{"formula": "BiK3Pd", "sg": "Cmcm, #63", "xc": "r²SCAN", "heat of formation [eV atom⁻¹]": -0.32}
{"formula": "B2Zr", "sg": "Pm-3m, #221", "xc": "r²SCAN", "heat of formation [eV atom⁻¹]": 0.08, "measured": "B2Zr (P6/mmm): formation enthalpy = -322.6 kJ/mol (single crystal, 298.15 K, recommended value)"}
{"formula": "Eu2H6LiMg", "sg": "P4/mmm, #123", "xc": "r²SCAN", "heat of formation [eV atom⁻¹]": -0.46}
{"formula": "Ge4TaW4", "sg": "I4/m, #87", "xc": "r²SCAN", "heat of formation [eV atom⁻¹]": 0.04}
{"formula": "Gd2N5Ta3", "sg": "P63/mmc, #194", "xc": "r²SCAN", "heat of formation [eV atom⁻¹]": -1.45}
{"formula": "B2Li3Mg2Zr2", "sg": "P-6m2, #187", "xc": "GGA-PBE", "heat of formation [eV atom⁻¹]": -0.34}
{"formula": "Be2F5Na", "sg": "Cm, #8", "xc": "r2SCAN+rVV10", "heat of formation [eV atom⁻¹]": -3.35}
{"formula": "Ba3Mn2O8", "sg": "R-3m, #166", "xc": "GGA-PBE", "heat of formation [eV atom⁻¹]": -2.34}